hcp PtH was studied in r2SCAN, where its formation energy equals 0.28 eV per atom.

Within r2SCAN, K2LaS4Cl (I-42d) is found to have a formation energy of -1.62 eV per atom.